DFT results

Q: What does r²SCAN give for ordered MgIn0.5Ga0.5 (space group P4/mmm)?
A: The reflectance dip wavelength is 700 nm and the R at the reflectance dip is 66 %.

Q: What does r²SCAN give for La4O3N (space group Pm-3m)?
A: The reflectance dip wavelength is 430 nm and the R at the reflectance dip is 8 %.

Task: estimate the r²SCAN result for YMgAu (space group P-62m).
Answer: reflectance dip wavelength 430 nm and R at the reflectance dip 53 %

Q: What does r²SCAN give for YPt4In (space group F-43m)?
A: The reflectance dip wavelength is 700 nm and the R at the reflectance dip is 52 %.

Q: What does r²SCAN give for Ba2PdCu3Sn4 (space group P-4m2)?
A: The reflectance dip wavelength is 510 nm and the R at the reflectance dip is 37 %.

Task: estimate the r²SCAN+rVV10 result for CdGeBi2 (space group I-42d).
Answer: reflectance dip wavelength 720 nm and R at the reflectance dip 39 %

Q: What does r²SCAN give for TaVRuAl (space group F-43m)?
A: The reflectance dip wavelength is 520 nm and the R at the reflectance dip is 52 %.

Task: estimate the r²SCAN result for ZrAuAl (space group P-62m).
Answer: reflectance dip wavelength 550 nm and R at the reflectance dip 50 %